Simulation summary

Calculations on substitutional boron on the phosphorus site in zincblende indium phosphide (neutral, 2 unpaired electrons) with HSE06 (partly with r²SCAN force constants) + T-matrix (remark: not checked against measurements; leaves out scattering by the defect's spin or reorientation; rough, as its electronic state depends on the k-points) yield a frequency of the lowest phonon-scattering resonance, sharp or broad, determined from scattering phase shifts of 0.73 THz.

Calculations on Al on In's site with added F near the interface of amorphous HfO2 on amorphous In2O3 (6.7 Å into the amorphous In2O3 from interface 1) with r2SCAN meta-GGA (remark: one site in one model; shallow levels aren't counted; includes a wider rearrangement of the stack; a charge that is stable in HSE06 wasn't tried in r2SCAN) yield a most stable defect charge state with the Fermi energy at the amorphous In₂O₃ valence-band edge of 1 e and a defect charge state with the Fermi level at the conduction band edge of amorphous In₂O₃ of -1 e.